Computed values

At the r2SCAN level, a neutral nickel vacancy (V_Ni) (site 2 of 2) in CaNi2O6Ru (space group R3, rhombohedral) (40-atom supercell) shows a mean outward relaxation of the nearest neighbours around the defect of 0.144 Å and a max. displacement of host atoms of 0.295 Å.